Simulation summary

Compound; System; Functional; Nuclear quadrupole coupling constant (NQCC) of gallium-69 [MHz]; net unpaired spin inside the atomic Voronoi polyhedron [electrons]
GaN; interstitial tungsten atom, charge +3, spin 1/2, about Cs symmetry, nucleus: Ga with 4 N at 1.86 to 2.12 Å and 1 Ga at 2.48 Å, 3.29 Å from the atom with the most spin, mean of 2 alike; r2SCAN on HSE06 geometries; -39.6; 0.008